Calculated properties

gas-phase reaction In(iPr)3 → InH(iPr)2 + propene / transition-state theory on ωB97M-V//PBE0-D3(BJ) (remark: not checked against measurements) / decadic logarithm of k∞ in s⁻¹ at a temperature of 200 °C -3.7 / decadic logarithm of k∞ in s⁻¹ at a temperature of 300 °C -0.9 / decadic logarithm of k∞ in s⁻¹ at a temperature of 400 °C 1.1
gas-phase reaction Sc(OiPr)3 → Sc(OH)(OiPr)2 + propene / transition-state theory on PBE0-D3(BJ) (remark: not checked against measurements) / decadic logarithm of k∞ in s⁻¹ at a temperature of 200 °C -16.9 / decadic logarithm of k∞ in s⁻¹ at a temperature of 300 °C -11.6 / decadic logarithm of k∞ in s⁻¹ at a temperature of 400 °C -7.9
gas-phase reaction SnH3(OEt) → SnH4 + MeCHO / transition-state theory on PBE0-D3(BJ) (remark: not checked against measurements) / decadic logarithm of k∞ in s⁻¹ at a temperature of 200 °C -9.6 / decadic logarithm of k∞ in s⁻¹ at a temperature of 300 °C -5.5 / decadic logarithm of k∞ in s⁻¹ at a temperature of 400 °C -2.7
gas-phase reaction SnMe3(tBu) → SnHMe3 + Me2C=CH2 / transition-state theory on ωB97M-V//PBE0-D3(BJ) (remark: not checked against measurements) / decadic logarithm of k∞ in s⁻¹ at a temperature of 200 °C -23.4 / decadic logarithm of k∞ in s⁻¹ at a temperature of 300 °C -16.9 / decadic logarithm of k∞ in s⁻¹ at a temperature of 400 °C -12.3
gas-phase reaction SnMe3(OEt) → SnHMe3 + MeCHO / transition-state theory on ωB97M(2)//PBE0-D3(BJ) (remark: not checked against measurements) / decadic logarithm of k∞ in s⁻¹ at a temperature of 200 °C -10.2 / decadic logarithm of k∞ in s⁻¹ at a temperature of 300 °C -6.1 / decadic logarithm of k∞ in s⁻¹ at a temperature of 400 °C -3.2
gas-phase reaction Zn(NEtMe)2 → ZnH(NEtMe) + MeN=CHMe / transition-state theory on ωB97M(2)//PBE0-D3(BJ) (remark: not checked against measurements) / decadic logarithm of k∞ in s⁻¹ at a temperature of 200 °C -6.2 / decadic logarithm of k∞ in s⁻¹ at a temperature of 300 °C -2.7 / decadic logarithm of k∞ in s⁻¹ at a temperature of 400 °C -0.3
the gas-phase reaction InMe2(tBu) → InHMe2 + Me2C=CH2 / transition-state theory on ωB97M-V//PBE0-D3(BJ) (remark: not checked against measurements) / decadic logarithm of k∞ in s⁻¹ at a temperature of 200 °C -5.6 / decadic logarithm of k∞ in s⁻¹ at a temperature of 300 °C -2.5 / decadic logarithm of k∞ in s⁻¹ at a temperature of 400 °C -0.3
gas-phase reaction SiMe3(NHEt) → SiMe3(NH2) + C2H4 / transition-state theory on ωB97M(2)//PBE0-D3(BJ) (remark: not checked against measurements) / decadic logarithm of k∞ in s⁻¹ at a temperature of 200 °C -19.0 / decadic logarithm of k∞ in s⁻¹ at a temperature of 300 °C -13.4 / decadic logarithm of k∞ in s⁻¹ at a temperature of 400 °C -9.4
gas-phase reaction W(NtBu)2H(NMe2) → W(NtBu)2 + HNMe2 / transition-state theory on ωB97M(2)//PBE0-D3(BJ) (remark: not checked against measurements; the saddle lies below the separated products) / decadic logarithm of k∞ in s⁻¹ at a temperature of 200 °C -18.1 / decadic logarithm of k∞ in s⁻¹ at a temperature of 300 °C -11.7 / decadic logarithm of k∞ in s⁻¹ at a temperature of 400 °C -7.2
the gas-phase reaction ZnH(OiPr) → ZnH2 + Me2CO / transition-state theory on ωB97M(2)//PBE0-D3(BJ) (remark: not checked against measurements) / decadic logarithm of k∞ in s⁻¹ at a temperature of 200 °C -1.9 / decadic logarithm of k∞ in s⁻¹ at a temperature of 300 °C 0.8 / decadic logarithm of k∞ in s⁻¹ at a temperature of 400 °C 2.7
the gas-phase reaction MoHCl3(thf)2 → MoCl2(thf)2 + HCl, thf: tetrahydrofuran / transition-state theory on PBE0-D3(BJ) (remark: not checked against measurements; the products need a change of spin) / decadic logarithm of k∞ in s⁻¹ at a temperature of 200 °C -7.1 / decadic logarithm of k∞ in s⁻¹ at a temperature of 300 °C -3.4 / decadic logarithm of k∞ in s⁻¹ at a temperature of 400 °C -0.8
gas-phase reaction Ca(OEt)2 → Ca(OH)(OEt) + C2H4 / transition-state theory on ωB97M(2)//PBE0-D3(BJ) (remark: not checked against measurements) / decadic logarithm of k∞ in s⁻¹ at a temperature of 200 °C -16.1 / decadic logarithm of k∞ in s⁻¹ at a temperature of 300 °C -11.0 / decadic logarithm of k∞ in s⁻¹ at a temperature of 400 °C -7.3
gas-phase reaction ZnH(nPr) → ZnH2 + propene / transition-state theory on CCSD(T)//PBE0-D3(BJ) (remark: not checked against measurements) / decadic logarithm of k∞ in s⁻¹ at a temperature of 200 °C -6.5 / decadic logarithm of k∞ in s⁻¹ at a temperature of 300 °C -3.1 / decadic logarithm of k∞ in s⁻¹ at a temperature of 400 °C -0.7
gas-phase reaction AlH2(nPr) → AlH + C3H8 / transition-state theory on CCSD(T)//PBE0-D3(BJ) (remark: not checked against measurements) / decadic logarithm of k∞ in s⁻¹ at a temperature of 200 °C -15.0 / decadic logarithm of k∞ in s⁻¹ at a temperature of 300 °C -10.2 / decadic logarithm of k∞ in s⁻¹ at a temperature of 400 °C -6.8
gas-phase reaction Sb(OEt)3 → SbH(OEt)2 + MeCHO / transition-state theory on CCSD(T)//PBE0-D3(BJ) (remark: not checked against measurements) / decadic logarithm of k∞ in s⁻¹ at a temperature of 200 °C -8.0 / decadic logarithm of k∞ in s⁻¹ at a temperature of 300 °C -4.4 / decadic logarithm of k∞ in s⁻¹ at a temperature of 400 °C -1.8
gas-phase reaction SiMe3(OEt) → SiMe3(OH) + C2H4 / transition-state theory on CCSD(T)//PBE0-D3(BJ) (remark: not checked against measurements) / decadic logarithm of k∞ in s⁻¹ at a temperature of 200 °C -16.6 / decadic logarithm of k∞ in s⁻¹ at a temperature of 300 °C -11.2 / decadic logarithm of k∞ in s⁻¹ at a temperature of 400 °C -7.5